Computed values

formula & space group & system & method & remark & result & expt. \\
\hline
arsenopyrite-type RhP2 & P21/c & (100) surface, 5.3 Å film & SCAN+rVV10 & doubtful: it includes the strain energy of another functional's geometry & surface energy σ 1.5 J m-2 & - \\
SmTl & Pm-3m & - & DFT (PBEsol) & - & net magnetic moment μ 3.0 μB per atom & - \\
La$_{2}$AsSb(110) surface & P4/mmm & 15.7 Å slab & r2SCAN meta-GGA & - & average nearest-neighbor distance ⟨d$_{NN}$⟩ 3.120 angstrom; z$_{max}$ − z$_{min}$ of the slab's atomic positions 13.12 angstrom; minimum interatomic distance 3.001 angstrom & - \\
TiBaO$_{3}$ & C222$_{1}$ & Ba-site Na (site 2 of 2), 1/6 substitution & GW (G₀W₀@r2SCAN) & doubtful & calculated largest energy gap near the Fermi level 1.757 eV & TiBaO3 (P4mm): band gap = 3.3 eV (n-type) \\
Ni$_{4}$Fe$_{3}$Mn & P2/m & neutral Ni-site vacancy (next to 4 Fe, 4 Mn and 4 Ni), cell size N$_{atoms}$ = 32 & DFT (PBEsol) & - & DOS within ~0.4 eV of E$_{F}$ 1.094 states/eV per atom; spin polarisation near the Fermi level 0.40 %; total magnetic moment per cell 47.72 μ_B; maximum local spin moment 2.558 μ_B & - \\
Ni$_{3}$CoZr$_{4}$ & Pmm2 & Zr-site W (next to 4 Co and 3 Ni), 1/16 substitution & r2SCAN+SOC & doubtful: it includes the strain energy of another functional's geometry & substitutional energy 1.2 eV & - \\
Rh$_{6}$ZrSc & P4/mmm & - & DFT (PBEsol) & - & mean atomic volume 15 A^3/atom & - \\
double perovskite WCoSr$_{2}$O$_{6}$(100) surface & I4/m & 8.3 Å slab & r2SCAN meta-GGA & not the ground state & electron affinity χ 4.2 eV & - \\
GaCu$_{2}$Y$_{2}$ & C2/c & - & PET-MAD-S 1.6 (machine-learned potential) & - & E$_{form}$ -0.4 eV/atom & - \\
Cd3S2Se & Fdd2 & - & HSE06 hybrid DFT & doubtful: it includes the strain energy of another functional's geometry & E$_{form}$ -0.8 eV/atom & - \\
Al$_{2}$Cu$_{3}$Zn$_{3}$Ca$_{4}$ & Pm & - & DFT (PBEsol) & - & E$_{form}$ -0.2 eV/atom & - \\
SnZrS$_{2}$Te$_{2}$ & P$\bar{3}$m1 & neutral Zr-site vacancy, relative to the pure elements, supercell of 24 atoms & r2SCAN+D3(BJ) & - & defect formation enthalpy ΔH$_{f}$ 6.4 eV & - \\